Computed values

In diffusion along the Σ7 (21-30)[0001] symmetric tilt grain boundary in hcp Ru by RPBE (remark: the same calculation in r2SCAN missed its lab check) -> energy difference between substitutional In and the most stable state of In there 0.00 eV, substitutional indium–ruthenium vacancy pair energy relative to the most stable indium state there 0.87 eV, energy of the In interstitial/interstitialcy relative to the lowest-energy In configuration there 1.00 eV
indium diffusion in the Ir lattice by DFT-PBEsol (remark: the same calculation in r2SCAN missed its lab check) -> energy difference between substitutional In and the most stable state of In there 0.00 eV, substitutional indium–iridium vacancy pair energy relative to the most stable indium state there 1.52 eV